First-principles data

compound, space group, system, functional, density of electronic states g(E) within roughly 0.2 eV on either side of the Fermi level [states/eV per atom], spin polarization near the Fermi level [%], highest spin moment of any atom [μ_B], ΔE vs. the undeformed cell [meV atom⁻¹], mean biaxial stress (tension positive) [GPa]
FeMoAs2, #31, -3% (100) biaxial strain, DFT-PBE, 0.561, -62.41, 1.875, 22.72, -7.852